Calculated properties

1. CeZr (R-3m, #166), under biaxial strain of +1% in the (0001) plane: DFT (PBEsol) perpendicular strain ε⊥ along the (0001) normal -0.758 %